crystal  symmetry  theory  result
Mn2O6PSb  Pnma  r2SCAN+U  mass per unit volume 4.54 g/cm3; E_compound − E_competing phases 2 meV/atom
Ge2NiSc3  Pnma  r2SCAN  mass per unit volume 5.05 g/cm3; E_compound − E_competing phases 18 meV/atom; cohesive energy per atom 4.93 eV/atom; electronic density of states at the Fermi level N(EF) 0.51 per eV per atom
O6Sc3Ti  R3  r2SCAN  mass per unit volume 4.06 g/cm3; E_compound − E_competing phases 58 meV/atom; cohesive energy per atom 7.01 eV/atom
BaSrO2  R-3m  r2SCAN  mass per unit volume 5.51 g/cm3; E_compound − E_competing phases 29 meV/atom